Simulation summary

Q: What does PET-OMat-S (machine-learned potential) give for CdSnS2 [R-3m]?
A: The B_0 is 61 GPa.

Q: What does GGA-PBEsol give for orthorhombic La2Al3In [Pmm2, no. 25]?
A: The B_0 is 65 GPa.